RhAg7 (Fm-3m) by PBEsol → formation energy 0.09 eV/atom
V5W4Cr (P4/mmm) by PET-OMat-S (machine-learned potential) → formation energy -0.06 eV/atom
Co3CuAl (P2/m) by vdW-DF (remark: doubtful: it includes the strain energy of another functional's geometry) → formation energy 0.08 eV/atom
Pt4Sn (Imma) by r2SCAN+SOC (remark: doubtful: it includes the strain energy of another functional's geometry) → formation energy -0.19 eV/atom